Simulation summary

1. Pd3SrO4 (space group Pm-3n, cubic), electrons as charge carriers: HSE06 + spin-orbit coupling Seebeck coefficient at 600 K and a carrier concentration of 1e+18 cm⁻³ -115 μV K⁻¹, Seebeck coefficient at 600 K and a carrier concentration of 1e+19 cm⁻³ -212 μV K⁻¹, Seebeck coefficient at 600 K and a carrier concentration of 1e+20 cm⁻³ -120 μV K⁻¹